{"formula": "rhombohedral Ge3 Si2", "sg": "R-3m, rhombohedral", "case": "Si_i^{0}, Ge-rich case, periodic cell with 30 atoms", "xc": "PBE", "remark": "doubtful: it includes the strain energy of another functional's geometry", "defect formation enthalpy ΔHf [eV]": 3.6}
{"formula": "rhombohedral Al1 Ga1 In2 S6", "sg": "R3, rhombohedral", "case": "Ga_In^{0} (site 2 of 2), 30-atom supercell, referenced to the pure elements", "xc": "r2SCAN", "remark": "doubtful: it includes the strain energy of another functional's geometry", "defect formation enthalpy ΔHf [eV]": 0.4}
{"formula": "tetragonal Br1 Cs2 I1", "sg": "P4/mmm, tetragonal", "xc": "HSE06@PBE", "calculated minimum direct energy gap [eV]": 4.740}
{"formula": "trigonal Ge3 N4", "sg": "P31c, trigonal", "case": "C_N (site 3 of 4), substituted fraction x = 1/16", "xc": "r2SCAN", "calculated maximum gap around the Fermi energy [eV]": 1.189, "calculated energy of the lowest unoccupied state relative to the highest occupied state [eV]": 1.189}